DFT results

At the r²SCAN+rVV10 level, one W atom on free-standing monolayer 1H-MoSe2 with O in place of one Se of the upper face (where it lands from above, in a periodic sheet of 81 atoms) shows an E_HOMO − E_vac (atom side) of -4.67 eV and an energy of the lowest unoccupied state referenced to the atom-side vacuum level of -4.13 eV. At the RPBE on rescaled r²SCAN geometries level, chlorine trapped by the copper vacancy in copper dialuminide [#140] (Cl surrounded by 4 Al and 2 Cu, one Al atom transferred from the Al to the Cu sublattice) (remark: not checked against measurements) shows an interstitial Cl–vacancy binding energy without zero-point correction (positive = attractive) of 0.66 eV and an E_b(Cl–vacancy) for interstitial Cl (positive = bound, incl. r²SCAN ZPE) of 0.67 eV. At the RPBE level, the bcc Mo(110) / Lu-terminated CrB-type LuSi(010) junction (listed from the bottom up, matched at 9:4 surface cells, strained by up to 1.5%, each crystal's close-packed rows turned from the last one's by 19°) (remark: the same calculation in r2SCAN missed its lab check; an idealized interface) shows a work of adhesion between the lower Mo and the upper LuSi of 2.13 J/m^2. According to ωB97M(2)//PBE0-D3(BJ), the gas-phase reaction SiH3(NMe2) + H2O → SiH2(NMe2)(OH) + H2 has an enthalpy of reaction at 298 K of -96.0 kJ/mol. At the r²SCAN with a full core hole level, an O atom (neighbours Ga at 1.93 Å (which has 5 O), Zn at 1.94 Å (4 O), Zn at 2.13 Å (5 O), In at 2.16 Å (6 O)) in amorphous InGaZnO4 (quenched sample no. 6, free of defects, convolved with a 1 eV broadening function, energies calibrated on the observed peak of ZnO) (remark: such values missed their lab check; a learned potential made the glass) shows an onset energy of the oxygen K-edge NEXAFS spectrum at the 0.25 Mb level of 532.24 eV, a center of gravity of the O K-edge absorption from 528 to 548 eV of 538.86 eV, a X-ray absorption peak energy E_p (O K edge, 1st of 3 peaks) of 534.6 eV, an O K-edge absorption peak energy (2nd of 3 peaks) of 540.0 eV and an energy position of peak 3 of 3 in the O K-edge absorption spectrum of 543.4 eV. According to HISS, V_O near the interfaces of a Hf0.5Zr0.5O2/SiO2 bilayer on Si(001) (3.7 Å into the amorphous Hf0.5Zr0.5O2 from interface 3, the second interface of SiO2 with Hf0.5Zr0.5O2, at a site bonded to 2 Hf + 1 Zr) (remark: one site in one model; a metastable level in HSE06; not converged with the cell's size; a lower structure may be missing; the same calculation in HSE06 missed its lab check) has an energy of the +2/+1 charge transition level above the valence-band maximum of silicon of 0.83 eV. According to rev-vdW-DF2//r²SCAN+rVV10, tBuNH2 adsorbed on α-cristobalite SiO2(101) with 4.9 single silanols per nm² (coverage 0.61 per nm², intact) (remark: the same calculation in r2SCAN+rVV10 missed its lab check) has an adsorption energy, negative when adsorption is favourable of -0.94 eV. At the ωB97M-V//PBE0-D3(BJ) level, the gas-phase reaction GeH3Ph → GeH3 + Ph (remark: not checked against measurements) shows a bond dissociation enthalpy at 298 K of 362.9 kJ/mol, a Gibbs free energy change of the reaction at 298 K and 1 bar of 316 kJ/mol, a Gibbs free energy change of the reaction at 500 K and 1 bar of 284 kJ/mol and a Gibbs free energy change of the reaction at 700 K and 1 bar of 251 kJ/mol. At the PBE0-D3(BJ)//ωB97X-D3(BJ) level, an intermediate of the gas-phase ligand exchange HfCl4 + AlH(CH3)2 → HfHCl3 + Al(CH3)2Cl (singlet, with both the old and the new bonds) (remark: not checked against measurements) shows a ΔH(298 K) relative to separated reactants of -99.0 kJ/mol. According to ωB97M-V without VV10//ωB97X-D3(BJ), gaseous GeHEt3 (name: triethylgermane) has a μ_tot of 0.55 D. According to r²SCAN+rVV10, the 180° (010) wall between ferroelectric domains of Pca21 orthorhombic ZrO2 (with the tetragonal pattern reversed and the polar layers shifted by half a cell, strained across the polar axis by -3% along a and 0% along b) (remark: not checked against measurements) has a calculated band gap E_g (of a single domain, on the supercell's k-mesh) of 4.43 eV, a calculated band gap E_g (with the walls, on the supercell's k-mesh) of 4.10 eV, a valence-band offset relative to a single domain of 0.06 eV and a CBO relative to a single domain of -0.27 eV. According to r²SCAN+rVV10, vacancy-compensated Ni-doped Pca2₁ HfO2, Ni on 9.38% of cation sites and vacancies on 4.69% of O sites (σ = 0, single SQS configuration, Hf29Ni3O61) (remark: not checked against measurements) has a B_H of 207 GPa and a modulus of rigidity (Hill average) of 93 GPa. According to DD-PBE0 on HSE06 geometries, interstitial H next to interstitial O in β-Si3N4 [P63/m] (charge 0, spin 1/2, about C1 symmetry, nucleus: Si with 4 N at 1.72 to 1.74 Å, 3.04 Å from the atom with the most spin) (remark: this charge is never the stable one) has an atomic spin population (Voronoi partitioning) of 0.000 electrons. According to a mean-field microkinetic model on rev-vdW-DF2 (worse than guessing on published processes), thermal ALD of Mo on Mo(110) from Mo(PhEt)2, then O2, then H2 (doses: 10 Pa for 2 s then 100 Pa for 10 s then 100 Pa for 10 s, with 5 s purges, PhEt: ethylbenzene) (remark: this model missed its lab check; the model has no sink for the precursor's carbon, so any that stays limits growth; saturation is unsure, as dense layers rebuild the surface; by-products leave only because the model's crowding weakens their binding; self-limited growth) has a net GPC (Mo, 400 °C) of 0.96 atoms/nm². At the ωB97M-V/SMD//B3LYP-D4 level, the third transition state in the aqueous cleavage of the Si-N bond of Si(OH)3-N(SiH3)2 (a cluster model of silicon nitride) by two HF (3 further explicit waters, etchant at 1 mol/L, its parts already together, associative path; at this point: H transfer) shows a Si(central)–N(leaving) Wiberg index of 0.58, an IAO net charge q(Si) of the central atom of 1.88 e and an IAO partial charge of the leaving nitrogen atom of -1.22 e. According to DFT-r2SCAN, a Ga atom (neighbours O at 1.79, 1.82 and 1.87 Å; nearest metal Zn at 2.74 Å; 1.77 Å from the defect) with the most spin in its sphere at an O vacancy (charge +1; the missing O was bonded to 1 In, 1 Ga and 2 Zn; nearest metals Ga at 1.8 Å, In at 2.3 Å, Zn at 2.3 Å, Zn at 2.5 Å and Zn at 3.4 Å) in amorphous multicomponent oxide with In, Ga and Zn cations in a mole ratio of 4:1:1 (remark: a learned potential made the glass; it may ionize in a larger cell; this form is never the stable one in HSE06) has a s-orbital spin population in the atom's PAW sphere of 0.080 electrons, a spin-up minus spin-down p occupancy of the atom's PAW sphere of 0.096 electrons and a spin-up minus spin-down d occupation in the atom's PAW sphere of 0.006 electrons. According to r²SCAN+rVV10, RuO4 on a Si(100)-(2×1) slab whose dimer atoms each carry one H (associative (non-dissociative) adsorption at 0.85 nm⁻²) (remark: the gap nearly closes, so it's sensitive to the cell and method; at best metastable, as a reacted form is lower in r2SCAN+rVV10; a bond of the surface opens) has a shortest bond length between an O atom of the adsorbate and an Si atom of the surface of 1.69 angstrom and a largest change in Ru-O bond length on adsorption of 0.222 angstrom. According to ωB97M-V/SMD//B3LYP-D4, the second transition state in the aqueous cleavage of the Sb-O bond of Sb(OH)2-OSb(OH)2 (a cluster model of the native oxide of a III-V compound of Sb) by water (3 further explicit waters, in pure water, associative path; at this point: H transfer) has a Sb(central)–O(leaving) Wiberg index of 0.48, an IAO net charge q(Sb) of the central atom of 1.58 e and an IAO partial charge of the leaving oxygen atom of -1.03 e. At the HISS level, Ti_In + H near the a-Al2O3/bixbyite-In2O3(001) interface (3.7 Å away from interface 1, within the bixbyite In2O3) (remark: one site in one model; not checked against measurements) shows a passivation energy E_pass relative to H2 molecules at E_F = E_VBM + E_g/2 of bixbyite In2O3 (< 0 if exothermic) of -1.18 eV. At the detailed balance with unit sticking on rev-vdW-DF2 level, CH3C(CH2)NH2 adsorbed on the Rh (111) facet (remark: this method missed its lab check on binding energies) shows a log10 k_des(200 °C) in s⁻¹ of -1.1, a log10 k_des(300 °C) in s⁻¹ of 2.2 and a log10 k_des(400 °C) in s⁻¹ of 4.6. According to r²SCAN+rVV10, the reaction HfCl4 → HfCl3* + Cl* at a full inhibitor layer of acetylacetone (enol) (bound by Hacac → C5H7O2* + ½ H2; 2.7 per nm²), less one molecule per cell, on W(110) (clean surface) (surface cell area 1.48 nm²) has a reacting Hf···Cl separation at the transition state of 2.99 angstrom, a reacting Hf···W separation at the transition state of 2.97 angstrom and a reacting Cl···W separation at the transition state of 2.51 angstrom. At the LAK + Landauer transport level, the asymmetric 35.4° grain boundary (1 -4 1)/(-11 -4 5) (Σ27) in fcc Al (remark: the same calculation in r2SCAN missed its lab check; a form of nearly equal energy has another resistance) shows a RA product of 0.389 fΩ m², an average probability that an electron coming from the (1 -4 1) grain is reflected of 36.3 %, an average probability that an electron coming from the (-11 -4 5) grain is reflected of 34.5 % and a Landauer conductance divided by cross-sectional area of 0.9096 ×10¹⁵ S/m². At the DFT-r2SCAN level, a Ga atom (bonded to 4 O; 3.25 Å from the defect) at interstitial H (charge -1; as a hydroxyl; nearest metals Ga at 2.4 Å, In at 2.7 Å, In at 2.8 Å, In at 2.8 Å and In at 3.2 Å) in amorphous InGaO_x (In/Ga = 2/1) (remark: such values missed their lab check; a learned potential made the glass; it may ionize in a larger cell; metals trap two of the electrons, and in HSE06 such forms are almost never as stable as charge +1) shows a ⁷¹Ga quadrupolar coupling constant C_Q of 18.6 MHz and a quadrupolar asymmetry parameter η_Q of 0.88. According to DFT-HSE06, F on O's site next to a vacancy of Zn in wurtzite ZnO [P63mc] (charge 0, spin 1/2, about C1 symmetry, nucleus: O with 3 Zn at 2.00 to 2.01 Å, with the most spin) has a site-projected net spin of p character (PAW sphere) of 0.678 electrons. At the DFT-HSE06 level, a Cr-for-Sc substitution (CrSc) in cubic scandium sesquioxide (substitutional site 8a, coordination number 6 with O ligands, mean bond length at the site 2.12 Å) (remark: this method missed its lab check) shows a q_max (stable charge states) of 2 e and a lowest stable charge state of -1 e. According to DFT-r2SCAN, an O atom (bonded to 2 Ga and 1 Zn; 3.72 Å from the defect) at an O vacancy holding two H (charge 0; as two H on metals; the missing O was bonded to 3 Ga; nearest metals Ga at 1.9 Å, Ga at 2.0 Å, Ga at 2.4 Å, Ga at 3.3 Å and Ga at 3.4 Å) in amorphous GaZnO_x (Ga/Zn = 2/1) (remark: such values missed their lab check; a learned potential made the glass) has a C_Q (e²qQ/h) of ¹⁷O of 6.41 MHz and a quadrupolar asymmetry parameter η_Q of 0.16. According to DFT-r2SCAN, a substitutional Co impurity (CoTa) in elemental tantalum [#229] (remark: not checked against measurements) has a solution energy of Co relative to bulk Co of 0.10 eV. According to DFT-r2SCAN, the non-dissociated basal ⟨a⟩ screw dislocation in aluminium nitride [#186] (Burgers vector 1/3⟨11-20⟩, line along ⟨11-20⟩, core structure: glide set, reconstructed with a double period, dipole array with cores 15 Å apart) (remark: the same calculation in HSE06 missed its lab check) has a highest occupied level relative to the bulk VBM (bulk band gap 4.91 eV) of 1.78 eV and a LUMO energy above the bulk valence-band edge, with a bulk bandgap of 4.91 eV of 4.29 eV. At the HSE06 ΔSCF level, an Al atom (bonded to 3 O at 1.82 to 1.98 Å and 1 Al at 2.77 Å; 1.4 Å from the defect's centre; 2.9 Å into the amorphous Al2O3 from the interface) at an O vacancy (charge 0; 3.1 Å into the amorphous Al2O3 from the interface) in a stack of a-ZrO2/a-Al2O3 stack (remark: atoms' shifts narrowly missed their lab check; one small model of the interface; includes a wider rearrangement of the stack; the frozen core made Al's shifts 12% off in test molecules) shows an Al 2p BE shift vs. the same atom without the defect of -0.85 eV. According to r²SCAN + one-dimensional multiphonon theory with HSE06 coupling, Ga on N's site in wurtzite GaN [P63mc] (net spin 1 μB at charge -1 and 0 μB at charge -2) (remark: the carrier changes its orbital on the way; one charge would lose its carrier to a band; other routes probably dominate; such values missed their lab check badly, and real capture can be far faster) has an electron capture cross-section σ_n at 300 K via direct multiphonon emission, defect charge q = -1 before capture of 3.3e-23 cm². According to DFT-HSE06, a C-for-N substitution (CN) in disilicon dinitride oxide [#36] (charge 0, spin 1/2, about C1 symmetry, nucleus: C with 3 Si at 1.80 to 1.81 Å, part of the defect and with the most spin) has a smallest-magnitude principal value of the ¹³C hyperfine tensor of -8.95 MHz, an intermediate-magnitude principal value of the ¹³C hyperfine tensor of -9.04 MHz, a largest-magnitude principal value of the ¹³C hyperfine tensor of 192 MHz and a core polarisation term of the ¹³C isotropic HFCC of -75.8 MHz. According to RPBE//rev-vdW-DF2, CHNH2* dissociation into NH2* and CH* on Ru(10-15) (remark: not checked against measurements) has a surface reaction energy ΔE, each adsorbate in its own cell of -1.11 eV.